Calculated properties

When KOH (orthorhombic) is measured, the formation enthalpy is -425 kJ/mol.
Q: What does HSE06+D3 give for KOH (P21/c)?
A: The heat of formation is -1.5 eV atom⁻¹.

Task: estimate the RPBE result for Cu3Au-type Rh3Hf.
Answer: heat of formation -0.7 eV atom⁻¹

Q: What does SCAN give for V4KO10 (#63)?
A: The heat of formation is -2.6 eV atom⁻¹.

In experiments on TaCl5 (C2/m), the formation enthalpy is -859 kJ/mol, or -1.484 eV/atom (monoclinic, 298 K).
Task: estimate the MS2 result for TaCl5 (C2/m).
Answer: heat of formation -1.4 eV atom⁻¹

Q: What does DFT (r2SCAN) give for spinel ZnGa2O4 (Fd-3m)?
A: The heat of formation is -2.0 eV atom⁻¹.

Q: What does HSEsol give for BaMnO3 (P63mc)?
A: The heat of formation is -2.4 eV atom⁻¹.

Experimentally, MoI2 (Cmce) has a formation enthalpy of -105 kJ/mol.
Task: estimate the PET-OMATPES (a learned potential that was trained on r²SCAN), at its own relaxed structure and not DFT's result for molybdenum diiodide (MoI2) (#64).
Answer: heat of formation -0.5 eV atom⁻¹

Task: estimate the r²SCAN+rVV10 result for Ti2Na2Sb2O (#139).
Answer: heat of formation -1.3 eV atom⁻¹

Q: What does MS2 give for NaGe3P3 (#26)?
A: The heat of formation is -0.2 eV atom⁻¹.

In experiments on Fe2SiO4 (Pnma), the formation enthalpy is -343.7 kcal/mol (298 K).
Q: What does hybrid DFT (HSE06) give for Fe2SiO4 (Pnma)?
A: The heat of formation is -2.2 eV atom⁻¹.

Task: estimate the vdW-DF-cx result for YCd4O(BO3)3 (Cm).
Answer: heat of formation -2.1 eV atom⁻¹

Task: estimate the DFT (PBEsol) result for Ti4Ni2O (Fd-3m).
Answer: heat of formation -1.1 eV atom⁻¹